Computed values

LDA run on VTiPtSe6 (P3m1), on the lattice of VSnPtSe6 finished: N(E) within ~0.2 eV of E_F = 0.503 states/eV per atom, spin polarisation in the vicinity of the Fermi level = 52.26 %, maximum spin magnetic moment on a single atom = 1.293 μB
PBEsol run on CaAs (Fm-3m) finished: N(E) within ~0.2 eV of E_F = 1.470 states/eV per atom, Fermi velocity averaged over the Fermi surface = 3.104 10⁵ m/s, E − E(P-62m) = 338.1 meV per atom
rev-vdW-DF2 run on tantalum palladium silicide Ta₂PdSi₂ (P4/mbm) finished: N(E) within ~0.2 eV of E_F = 0.509 states/eV per atom
PBEsol run on In₄AlN₃As₂ (Cm), +2% [010] uniaxial strain finished: N(E) within ~0.2 eV of E_F = 0.072 states/eV per atom, strain energy per atom = 1.989 meV per atom, uniaxial tensile stress (negative in compression) = 1.817 GPa
PBEsol run on Mn-Ni-Zn compound MnNi₆Zn (P-6m2), -3.6% [1-100] uniaxial strain finished: N(E) within ~0.2 eV of E_F = 1.075 states/eV per atom, spin polarisation in the vicinity of the Fermi level = -27.60 %, maximum spin magnetic moment on a single atom = 2.989 μB, uniaxial tensile stress (negative in compression) = -8.643 GPa
MS2 run on Sr-Zn-Ga compound SrZn₃Ga (I4mm) finished: N(E) within ~0.2 eV of E_F = 0.442 states/eV per atom
r2SCAN run on TiNbGe₂Si₂ (C2), -2.4% [010] uniaxial strain finished: N(E) within ~0.2 eV of E_F = 0.260 states/eV per atom, strain energy per atom = 7.892 meV per atom, uniaxial tensile stress (negative in compression) = -6.984 GPa
r2SCAN run on Fe (Fm-3m), +0.5% [111] uniaxial strain finished: N(E) within ~0.2 eV of E_F = 0.801 states/eV per atom, Fermi velocity averaged over the Fermi surface = 4.496 10⁵ m/s, spin polarisation in the vicinity of the Fermi level = -66.75 %
r2SCAN run on IrB2 (Pmmn) finished: N(E) within ~0.2 eV of E_F = 0.261 states/eV per atom
r2SCAN-L run on iridium cobalt silicide IrCoSi (P4/nmm) finished: N(E) within ~0.2 eV of E_F = 1.115 states/eV per atom
PBEsol run on U-Ni-Al compound UNi₄Al (F-43m) finished: N(E) within ~0.2 eV of E_F = 1.479 states/eV per atom
TASK run on BAlPSb (P-4m2) finished: N(E) within ~0.2 eV of E_F = 0.092 states/eV per atom
r2SCAN run on Ca₂LaPt₂PdCd₃ (Amm2) finished: N(E) within ~0.2 eV of E_F = 0.468 states/eV per atom
r2SCAN run on LuB₂C₂ (P4/mbm), strained +4.5% in shear between [110] and [001] finished: N(E) within ~0.2 eV of E_F = 0.159 states/eV per atom, strain energy per atom = 5.153 meV per atom, shearing stress = 3.890 GPa
rMS-RPBEl run on Mo-Pt compound Mo₃Pt₂ (P6₃/mmc) finished: N(E) within ~0.2 eV of E_F = 1.195 states/eV per atom
PBEsol run on barium cobalt zinc nitride Ba₂CoZnN (P4/mmm) finished: N(E) within ~0.2 eV of E_F = 0.556 states/eV per atom, isotropic shear modulus μ (Hill approximation) = 29.73 GPa, Hill-averaged Young's modulus = 76.63 GPa, c11 = 104.7 GPa, c12 = 22.13 GPa, c13 = 21.21 GPa